According to rev-vdW-DF2, W_Sc in ScSi(010) (Sc termination, depth 4.8 Å) (lattice parameters c < a < b) (remark: run without spin, though it may be magnetic) has a shortest W–Sc distance of 3.21 Å.